[PBE] DyFe6Ga6 in Immm: lattice constant a = 5.026 Å, lattice constant b = 8.506 Å, lattice constant c = 8.654 Å